First-principles data

When a (001)-oriented Ca2CdO3 surface (Immm) (20.0 Å thick) is calculated with PBEsol, the electron affinity is 1.95 eV.

We ran rVV10 on a two-dimensional (2D) nanosheet of CuSe2Cl (P2_1/c) (5-layer slab) and found that its electron affinity is 5.20 eV.

When a (100)-oriented GaAlN2 surface (Pca2_1) (13.6 Å thick) is calculated with r²SCAN, the electron affinity is 3.21 eV.

We ran HSE06 on the (11-20) surface of CsScMnBr6 (P312) (3.4 Å film) and found that its electron affinity is 2.85 eV.

When the (010) surface of BaScAuS3 (P21/m) (3.9 Å film) is calculated with r²SCAN, the electron affinity is 2.52 eV.

When a (010)-oriented HfNb2TiO8 surface (Cmm2) (10.1 Å thick) is calculated with HSE06 (remark: doubtful), the electron affinity is 3.64 eV.

When a two-dimensional (2D) nanosheet of HgSe (Pnma) (thickness 1 layer) is calculated with r2SCAN+rVV10, the electron affinity is 4.02 eV.

We ran N12 on a (100)-oriented Mg2CdZn2Se5 surface (Imm2) (8.2 Å thick) and found that its electron affinity is 3.52 eV.

We ran HSE06 on a (010)-oriented YSbS3 surface (P2_1/m) (6.1 Å thick) and found that its electron affinity is 4.12 eV.

When the (11-20) surface of Mg2Zn3S4Te (R3m) (3.9 Å film) is calculated with HSE06, the electron affinity is 3.04 eV.

When the (110) surface of Cs2Rh2NiS4 (Fmmm) (10.1 Å film) is calculated with PBEsol, the electron affinity is 3.63 eV.

We ran MS-PBEl on a (010)-oriented Ba3WO6 surface (C2/m) (12.1 Å thick) and found that its electron affinity is 1.53 eV.

We ran HISS on a (110)-oriented Fe2HfF8 surface (I-42m) (7.0 Å thick) and found that its electron affinity is 3.04 eV.

We ran r²SCAN on the (100) surface of Mg2Cd3Se2Te3 (Imm2) (6.7 Å film) (remark: doubtful: the cells may differ in a second way, such as a distortion that only some of them made, so their differences needn't come from the stated change) and found that its electron affinity is 3.71 eV.

When a (11-20)-oriented MgHgZn2S4 surface (R3m) (5.9 Å thick) is calculated with PBEsol, the electron affinity is 3.80 eV.

When the (11-20) surface of LiSnBr3 (R3c) (14.4 Å film) is calculated with PBEsol, the electron affinity is 3.72 eV.

We ran HSE06 on the (110) surface of Rb4KF5 (I4/m) (12.4 Å film) and found that its electron affinity is 0.55 eV.

We ran PBEsol+D3(BJ) on a two-dimensional (2D) nanosheet of Bi2O2ClBr (P4mm) (thickness 1 layer) and found that its electron affinity is 5.14 eV.

We ran TASK on a (100)-oriented Li2RaSnSe4 surface (I-42m) (7.1 Å thick) and found that its electron affinity is 3.18 eV.

When a sheet of TlBr (Cmcm) (1 layer) is calculated with r2SCAN+rVV10, the electron affinity is 2.05 eV.

When a two-dimensional (2D) nanosheet of HfSn2S2Se4 (C2/m) (2-layer slab) is calculated with HSE06+D3, the electron affinity is 5.37 eV.

We ran HSEsol on the (10-10) surface of Rb2Sb2Al2O7 (P-3m1) (14.8 Å film) and found that its electron affinity is 3.92 eV.

When a (11-20)-oriented In4AlN2As3 surface (R3m) (5.9 Å thick) is calculated with r²SCAN, the electron affinity is 4.53 eV.

When a (11-20)-oriented Cd3Hg2STe4 surface (R3m) (9.0 Å thick) is calculated with LDA, the electron affinity is 4.30 eV.